DFT results

MnRhAu2 (space group P4/mmm) | r2SCAN + spin-orbit coupling | Mn orbital magnetic moment (spin quantization axis along c): 0.017 μB | Rh orbital magnetic moment (spin quantization axis along c): -0.004 μB | μ_orb of Mn (spins ∥ a): 0.009 μB
BaCuMnSe3 (space group Cmcm) | r2SCAN + spin-orbit coupling | Mn orbital magnetic moment (spin quantization axis along c): 0.020 μB | μ_orb of Mn (spins ∥ a): 0.015 μB
CuGaCr4S8 (space group F-43m) | r2SCAN + spin-orbit coupling | Cr orbital magnetic moment (spin quantization axis along c): -0.016 μB | μ_orb of Cr (spins ∥ a): -0.016 μB
MnZn2Al (space group P4/mmm) | r2SCAN + spin-orbit coupling | Mn orbital magnetic moment (spin quantization axis along c): 0.015 μB | Al orbital magnetic moment (spin quantization axis along c): -0.003 μB | μ_orb of Mn (spins ∥ a): 0.015 μB | μ_orb of Al (spins ∥ a): -0.001 μB
CrPdAl2 (space group P4/mmm) | r2SCAN + spin-orbit coupling | Cr orbital magnetic moment (spin quantization axis along c): -0.002 μB | μ_orb of Cr (spins ∥ a): -0.008 μB
ScTi4Co5 (space group P4/mmm) | r2SCAN + spin-orbit coupling | Sc orbital magnetic moment (spin quantization axis along c): -0.008 μB | μ_orb of Sc (spins ∥ a): -0.008 μB
MnCoAl2 (space group I4/mmm) | r2SCAN + spin-orbit coupling | Mn orbital magnetic moment (spin quantization axis along c): 0.024 μB | μ_orb of Mn (spins ∥ a): 0.018 μB
Nb14WFe (space group P4/mmm) | r2SCAN + spin-orbit coupling | Fe orbital magnetic moment (spin quantization axis along c): 0.059 μB | μ_orb of Fe (spins ∥ a): 0.059 μB
antiperovskite MgCo3C | r2SCAN + spin-orbit coupling | Co orbital magnetic moment (spin quantization axis along c): 0.027 μB
Fe3Co2Ni3 (space group Immm) | r2SCAN + spin-orbit coupling | m_orb(Co) for M ∥ b: 0.076 μB
FeZn8 (space group Immm) | r2SCAN + spin-orbit coupling | μ_orb of Fe (spins ∥ [0.08 0 1]): 0.066 μB | μ_orb of Fe (spins ∥ [1 0 −0.01]): 0.073 μB
Mn2Hg5 (space group P4/mbm) | r2SCAN + spin-orbit coupling | Mn orbital magnetic moment (spin quantization axis along c): -0.032 μB | μ_orb of Mn (spins ∥ a): -0.037 μB
HfNiRu2B (space group P4/mmm) | r2SCAN + spin-orbit coupling | Hf orbital magnetic moment (spin quantization axis along c): -0.007 μB | Ni orbital magnetic moment (spin quantization axis along c): 0.014 μB | Ru orbital magnetic moment (spin quantization axis along c): 0.010 μB | μ_orb of Ni (spins ∥ a): 0.005 μB | μ_orb of Ru (spins ∥ a): 0.018 μB
Sr2ZnRhO6 (space group R-3) | r2SCAN + spin-orbit coupling | μ_orb of Rh (spins ∥ [0.84 −0.47 1]): 0.011 μB | μ_orb of O (spins ∥ [0.84 −0.47 1]): 0.006 μB | μ_orb of Rh (spins ∥ [1 −0.74 −0.30]): 0.012 μB | μ_orb of O (spins ∥ [1 −0.74 −0.30]): 0.006 μB
Gd2O2Se (space group P-3m1) | r2SCAN + spin-orbit coupling | μ_orb of Gd (spins ∥ a): 0.016 μB | μ_orb of Gd (spins ∥ [0.50 1 0.95]): 0.016 μB
V12CrGa3 (space group Pmmm) | r2SCAN + spin-orbit coupling | m_orb(Cr) for M ∥ b: -0.014 μB